Calculated properties

We ran hybrid DFT (HSE06) on InFe7CN (P4/nmm, no. 129) and found that its calculated band gap E_g is 0.00 eV.